compound  space group  method  calculated E$_{g}$ [eV]
rhombohedral In$_{5}$N$_{2}$As$_{2}$Sb  R3m, no. 160  vdW-DF-cx  0.00
orthorhombic Mo$_{2}$SSe$_{3}$  Pmm2, no. 25  HSE06+D3  1.38